{"compound": "tetragonal ordered Ga0.2Al0.8N", "space_group": "#87", "system": "(110) surface, film 18.3 angstroms in thickness", "method": "LDA", "remark": "doubtful: it includes the strain energy of another functional's geometry", "surface energy γ [J/m2]": 2.50}
{"compound": "tetragonal LaPd2GeSb", "space_group": "#129", "system": "(110) surface, film 6.7 angstroms in thickness", "method": "HSE06", "remark": "doubtful: it includes the strain energy of another functional's geometry", "surface energy γ [J/m2]": 1.18}
{"compound": "tetragonal BaAu3Ge", "space_group": "#107", "system": "(100) surface, film 9.5 angstroms in thickness", "method": "PET-OMAD-S (machine-learned potential)", "surface energy γ [J/m2]": 0.67}
{"compound": "rhombohedral Ni3Se2", "space_group": "R32", "system": "(0001) surface, 19.0 Å film", "method": "HSE06", "remark": "doubtful: it includes the strain energy of another functional's geometry", "surface energy γ [J/m2]": 1.29}
{"compound": "rhombohedral BaIrRh2In4", "space_group": "#166", "system": "(10-10) surface, film 3.9 angstroms in thickness", "method": "LDA", "remark": "doubtful: it includes the strain energy of another functional's geometry", "surface energy γ [J/m2]": 1.26}
{"compound": "cubic ScPtAgIn", "space_group": "#216", "system": "(110) surface, film 9.3 angstroms in thickness", "method": "r2SCAN+SOC", "remark": "doubtful: it includes the strain energy of another functional's geometry", "surface energy γ [J/m2]": 1.16}
{"compound": "trigonal Ca2H3Br", "space_group": "#164", "system": "(11-20) surface, film 11.6 angstroms in thickness", "method": "PBEsol", "surface energy γ [J/m2]": 0.57}
{"compound": "NaLiO2", "space_group": "P63/mmc", "system": "(11-20) surface, 4.9 Å film", "method": "WC", "remark": "doubtful: it includes the strain energy of another functional's geometry", "surface energy γ [J/m2]": 0.88}
{"compound": "TiBi2", "space_group": "Fddd", "system": "(100) surface, 4.3 Å film", "method": "r2SCAN+SOC", "remark": "doubtful: it includes the strain energy of another functional's geometry", "surface energy γ [J/m2]": 0.65}
{"compound": "rhombohedral YLuO3", "space_group": "#161", "system": "(11-20) surface, film 8.5 angstroms in thickness", "method": "HSEsol", "remark": "doubtful: it includes the strain energy of another functional's geometry", "surface energy γ [J/m2]": 1.44}
{"compound": "monoclinic Pt3S4Te2", "space_group": "#12", "system": "(010) surface, film 11.3 angstroms in thickness", "method": "PBEsol", "surface energy γ [J/m2]": 0.83}
{"compound": "orthorhombic Ti5In", "space_group": "#38", "system": "(010) surface, film 7.3 angstroms in thickness", "method": "MACE-MPA-0 (machine-learned potential)", "surface energy γ [J/m2]": 1.58}